* Si(100)-(2×1), with one Cl on each dimer atom, etch step (*Si)2(*SiCl)Si• + NF3(g) → (*Si)2(*SiCl)SiF + NF2(g) (the dangling bond taking F from NF3), 1.18 nm² cell: HSE06-D3(BJ)//r2SCAN+rVV10 with a CCSD(T) cluster correction (remark: this method missed its lab check on barriers; semilocal DFT tends to lower or remove radicals' barriers) activation barrier relative to the adsorbed reactants 0.38 eV, ΔETS vs. isolated reactants 0.25 eV, ΔE‡_rev (adsorbed products → TS) 3.63 eV, overall energy barrier (largest increase from any state to a subsequent one, including desorption) 0.38 eV